Computed values

Calculations on MnFeCoSi (space group F-43m) with r²SCAN yield an absorption of a small sphere in water (400 to 700 nm) of 15 μm²/μm³ and an absorption of a small sphere in water (700 to 1350 nm) of 6.1 μm²/μm³.

Calculations on ScMo2 (space group Fd-3m) with r²SCAN yield an absorption of a small sphere in water (400 to 700 nm) of 11 μm²/μm³ and an absorption of a small sphere in water (700 to 1350 nm) of 3.8 μm²/μm³.